Computed values

Q: What does r2SCAN+rVV10 give for calcium rhenium oxide (CaRe2O8) in P-3m1?
A: The atomic volume is 15.4 Å^3/atom.

Q: What does r²SCAN give for NbMoN3 in Cmcm?
A: The atomic volume is 10.2 Å^3/atom.

Task: estimate the r2SCAN+rVV10 result for lithium bismuth sulfide (LiBi4S7) in P-3m1.
Answer: atomic volume 24.2 Å^3/atom

Task: estimate the r2SCAN+rVV10 result for lithium cadmium indium sulfide (LiCd3InS5) in Pm.
Answer: atomic volume 23.9 Å^3/atom

Task: estimate the r²SCAN result for sodium platinum boride (Na2Pt2B) in P4/mbm.
Answer: atomic volume 16.0 Å^3/atom

Q: What does r²SCAN give for Zr4TiN in C2/m?
A: The atomic volume is 19.1 Å^3/atom.

Task: estimate the r2SCAN+U result for lanthanum copper oxide (LaCu2O4) in C2/c.
Answer: atomic volume 12.1 Å^3/atom

Task: estimate the r²SCAN result for Ti3GeN2 in P63/mmc.
Answer: atomic volume 11.6 Å^3/atom